## CrTe₅ in P2/m
r²SCAN results
volume: 30.1 Å³ per atom

## Ra₂Sc₂O₅ in Pbam
r²SCAN results
density: 6.98 g/cm³
energy above competing phases: 22 meV/atom
cohesive energy: 6.12 eV/atom

## arsenopyrite-type FeAsTe
HSE results
calculated band gap: 1.55 eV

## BaHf(BO₃)₂ in R-3c
an optimally tuned hybrid with spin-orbit coupling results
calculated band gap: 8.11 eV

## ordered Ge₀.₁₈₇₅Si₀.₈₁₂₅(1-10) in P1
r²SCAN results
remark: may be polar
surface energy: 1.57 J/m²

## Sc₂AsS in P6₃/mmc
r²SCAN results
bulk modulus: 96 GPa

## BiTeSe in C2/m
r²SCAN results
density: 6.68 g/cm³
energy above competing phases: 42 meV/atom
cohesive energy: 2.64 eV/atom

## SrAlTaO₅ in C2/c
r²SCAN results
net magnetic moment: 0.00 μB per atom

## BaZnAsF in P4/nmm
a fit to the RPA's screening (on r²SCAN's bands) results
inverse range of the screening: 1.23 Å⁻¹

## dolomite-type CaSn(BO₃)₂, missing oxygen atom
r²SCAN, against HSE06's band edges results
defect's donor level, below the conduction-band bottom: 2.76 eV
defect's deepest level, from the nearer band edge: 2.76 eV

## BaCuAs₂O₇ in P2₁/c
r²SCAN results
bulk modulus: 56 GPa

## YAlC in Cmcm
r²SCAN+D4 results
formation energy: -0.52 eV per atom

## arsenopyrite-type RuSbS
an optimally tuned hybrid (PBE-based) results
tuned share of exact exchange at short range: 3.9 %
spread of the Wannier function that it's tuned on: 2.57 Å²

## CdI2-type MgI₂
HSE results
calculated least direct gap: 4.74 eV

## ZrRhGe(100) in Pnma
r²SCAN results
work function: 2.79 eV

## Sc₄Co₃Ru in P4/mmm
r²SCAN results
bulk modulus: 106 GPa